Computed values

- reaction MoH2(EtCp)2(g) + 9 CH3OH(g) → Mo(s) + 9 CO(g) + 14 CH4(g): ωB97M-V with measured sublimation enthalpies (remark: this method missed its lab check) ΔH(298 K) of reaction -4.03 eV